Computed values

Ni2CuAl3 in P4/mmm, (110) surface, 8.2 Å film by r2SCAN => mean distance to the nearest neighbour 2.449 Å, distance between the film's outermost nuclei 6.283 Å, shortest distance between two atoms 2.375 Å
UPt3 in P63/mmc, (0001) surface, 9.9 Å film by PBEsol => mean distance to the nearest neighbour 2.819 Å, distance between the film's outermost nuclei 7.381 Å, shortest distance between two atoms 2.806 Å
Y4Ge2N(0 0 1) in I4/mmm, tetragonal, 15.1 Å thick layer by r2SCAN => mean distance to the nearest neighbour 2.590 Å, distance between the film's outermost nuclei 12.68 Å, shortest distance between two atoms 2.282 Å
Hf2MoPd in P4/mmm, (110) surface, 9.3 Å film by r2SCAN => mean distance to the nearest neighbour 2.771 Å, distance between the film's outermost nuclei 6.924 Å, shortest distance between two atoms 2.755 Å